Calculated properties

DFT-PBEsol predicts that KYNb2O6 in I-42m has an electronic DOS in a window of about ±0.2 eV centered on the Fermi energy of 0.380 states/eV per atom. DFT-PBEsol gives V2MoGe2 in P4/mbm (-1% equibiaxial strain in (110)) an electronic DOS in a window of about ±0.2 eV centered on the Fermi energy of 0.940 states/eV per atom, an energy relative to the unstrained structure of 2.810 meV atom⁻¹ and an average in-plane normal stress (+ tensile, − compressive) of -3.022 GPa. DFT-PBEsol gives Hf2CrPt in P4/mmm an electronic DOS in a window of about ±0.2 eV centered on the Fermi energy of 0.723 states/eV per atom, an average Fermi velocity of 3.797 10⁵ m/s, a degree of spin polarisation around E_F of -22.38 %, a G_VRH of 67.90 GPa, a Young's modulus (Voigt–Reuss–Hill average) of 180.8 GPa and an elastic stiffness c11 of 271.5 GPa. DFT-PBEsol gives In2Te in P63/mmc (fixed In2Se cell) an electronic DOS in a window of about ±0.2 eV centered on the Fermi energy of 0.384 states/eV per atom. DFT-PBEsol predicts that MnCo5Ga4 in P4/mmm has an electronic DOS in a window of about ±0.2 eV centered on the Fermi energy of 0.592 states/eV per atom, a degree of spin polarisation around E_F of 43.31 %, a G_VRH of 85.62 GPa, a Young's modulus (Voigt–Reuss–Hill average) of 224.9 GPa, an elastic stiffness c11 of 263.0 GPa and an elastic stiffness c12 of 162.0 GPa. HISS gives AuIn2 in Fm-3m (+1.5% uniaxial strain along [111]) an electronic DOS in a window of about ±0.2 eV centered on the Fermi energy of 0.294 states/eV per atom and an average Fermi velocity of 14.16 10⁵ m/s. OFR2 predicts that InAl2C in P63/mmc (external pressure of 4 GPa) has an electronic DOS in a window of about ±0.2 eV centered on the Fermi energy of 0.130 states/eV per atom. DFT-r2SCAN gives MnFePtNi5 in Amm2 an electronic DOS in a window of about ±0.2 eV centered on the Fermi energy of 0.454 states/eV per atom, a degree of spin polarisation around E_F of -39.82 % and a maximum site-projected spin moment of 3.682 μ_B. AM05 predicts that Co2Ag2Ru in I4mm has an electronic DOS in a window of about ±0.2 eV centered on the Fermi energy of 1.218 states/eV per atom, a degree of spin polarisation around E_F of -41.53 % and a maximum site-projected spin moment of 1.663 μ_B. LDA (VWN) gives Nb6AlPb in Pm-3 an electronic DOS in a window of about ±0.2 eV centered on the Fermi energy of 1.429 states/eV per atom. DFT-r2SCAN predicts that Ir7Pt in Fmm2 ([001] axis strained uniaxially by -1.5%) has an electronic DOS in a window of about ±0.2 eV centered on the Fermi energy of 1.209 states/eV per atom, an energy relative to the unstrained structure of 5.128 meV atom⁻¹ and a uniaxial stress σ (positive in tension) of -7.692 GPa. DFT-r2SCAN predicts that Zr3Co2Ga3 in P-62m has an electronic DOS in a window of about ±0.2 eV centered on the Fermi energy of 0.513 states/eV per atom. DFT (LDA) predicts that W2Mo2CrN5 in P3m1 ([0001] axis strained uniaxially by +1.5%) has an electronic DOS in a window of about ±0.2 eV centered on the Fermi energy of 0.657 states/eV per atom. DFT-PBEsol predicts that ScRh4Ga3 in Pmmm has an electronic DOS in a window of about ±0.2 eV centered on the Fermi energy of 0.310 states/eV per atom. DFT-PBEsol predicts that BaAu3Ga in I4mm has an electronic DOS in a window of about ±0.2 eV centered on the Fermi energy of 0.459 states/eV per atom. DFT-r2SCAN gives Cu2Al5 in R-3m (+1.6% equibiaxial strain in (0001)) an electronic DOS in a window of about ±0.2 eV centered on the Fermi energy of 0.341 states/eV per atom, an energy relative to the unstrained structure of 4.528 meV atom⁻¹ and an average in-plane normal stress (+ tensile, − compressive) of 2.924 GPa. DFT-r2SCAN predicts that Cu7Sn3 in C2/m ([001] axis strained uniaxially by -1.5%) has an electronic DOS in a window of about ±0.2 eV centered on the Fermi energy of 0.301 states/eV per atom. r²SCAN+rVV10 predicts that Sc5Pt4Ga in P4/mmm (remark: doubtful) has an electronic DOS in a window of about ±0.2 eV centered on the Fermi energy of 0.503 states/eV per atom. DFT-PBEsol predicts that RhPdIn2 in Fm-3m has an electronic DOS in a window of about ±0.2 eV centered on the Fermi energy of 0.521 states/eV per atom, an average Fermi velocity of 6.618 10⁵ m/s, a G_VRH of 28.27 GPa, a Young's modulus (Voigt–Reuss–Hill average) of 79.99 GPa, an energy per atom referenced to form 1 in space group P4/mmm of 4.81 meV atom⁻¹ and an isotropic Poisson ratio (VRH) of 0.415. DFT-r2SCAN gives CuPd4In in Cmmm an electronic DOS in a window of about ±0.2 eV centered on the Fermi energy of 0.360 states/eV per atom, a G_VRH of 48.46 GPa, a Young's modulus (Voigt–Reuss–Hill average) of 132.2 GPa, an isotropic Poisson ratio (VRH) of 0.364, a longitudinal wave speed c_L in a polycrystal of 4.527 km s⁻¹ and a transverse wave speed c_T in a polycrystalline solid of 2.093 km s⁻¹. DFT-r2SCAN predicts that ZrCu4Ga in F-43m has an electronic DOS in a window of about ±0.2 eV centered on the Fermi energy of 0.598 states/eV per atom, a G_VRH of 20.87 GPa, a Young's modulus (Voigt–Reuss–Hill average) of 59.78 GPa, an elastic stiffness c11 of 148.0 GPa, an elastic stiffness c12 of 145.1 GPa and an elastic stiffness c44 of 62.72 GPa. revTPSS predicts that TaNb4Ru5 in P2/m has an electronic DOS in a window of about ±0.2 eV centered on the Fermi energy of 0.674 states/eV per atom. AM05 gives B8 aluminum arsenide an electronic DOS in a window of about ±0.2 eV centered on the Fermi energy of 0.205 states/eV per atom and an average Fermi velocity of 6.835 10⁵ m/s. DFT-r2SCAN gives Ti6RuRh in I4/mmm (fixed Zr6RuRh cell) an electronic DOS in a window of about ±0.2 eV centered on the Fermi energy of 1.469 states/eV per atom, a G_VRH of 29.02 GPa, a Young's modulus (Voigt–Reuss–Hill average) of 71.50 GPa, an elastic stiffness c11 of 93.23 GPa, an elastic stiffness c12 of 36.05 GPa and an elastic stiffness c13 of 20.07 GPa. DFT-r2SCAN gives diniobium carbide in P-3m1 (+2.25% equibiaxial strain in (10-10)) an electronic DOS in a window of about ±0.2 eV centered on the Fermi energy of 0.340 states/eV per atom, an average Fermi velocity of 3.713 10⁵ m/s, an energy relative to the unstrained structure of 16.46 meV atom⁻¹ and an average in-plane normal stress (+ tensile, − compressive) of 8.421 GPa. DFT-HSE06 predicts that Ru3Ni3Ge2Si2 in Cm (-0.5% equibiaxial strain in (010)) has an electronic DOS in a window of about ±0.2 eV centered on the Fermi energy of 0.359 states/eV per atom, an energy relative to the unstrained structure of 0.507 meV atom⁻¹ and an average in-plane normal stress (+ tensile, − compressive) of -1.098 GPa. DFT-PBEsol gives YRu2BP in Cmcm an electronic DOS in a window of about ±0.2 eV centered on the Fermi energy of 0.474 states/eV per atom, a G_VRH of 76.42 GPa, a Young's modulus (Voigt–Reuss–Hill average) of 203.3 GPa, an isotropic Poisson ratio (VRH) of 0.330, a longitudinal wave speed c_L in a polycrystal of 6.330 km s⁻¹ and a transverse wave speed c_T in a polycrystalline solid of 3.187 km s⁻¹. DFT-r2SCAN gives cadmium tin arsenide in Cm an electronic DOS in a window of about ±0.2 eV centered on the Fermi energy of 0.139 states/eV per atom. DFT-PBEsol gives IrNi5 in C2/m ([001] axis strained uniaxially by -1.6%) an electronic DOS in a window of about ±0.2 eV centered on the Fermi energy of 1.763 states/eV per atom, a degree of spin polarisation around E_F of -29.37 %, a maximum site-projected spin moment of 0.535 μ_B, an energy relative to the unstrained structure of 2.909 meV atom⁻¹ and a uniaxial stress σ (positive in tension) of -5.259 GPa. PBEsol+SOC gives CoNiSn in F-43m (remark: not the ground state) an electronic DOS in a window of about ±0.2 eV centered on the Fermi energy of 1.797 states/eV per atom, a maximum site-projected spin moment of 1.281 μ_B and a largest magnitude of the atomic orbital moment μ_L of 0.170 μ_B. DFT-r2SCAN gives Hf3ZrC3N in Amm2 an electronic DOS in a window of about ±0.2 eV centered on the Fermi energy of 0.157 states/eV per atom. rSCAN gives Sn3Ni2 in P-3m1 an electronic DOS in a window of about ±0.2 eV centered on the Fermi energy of 0.511 states/eV per atom.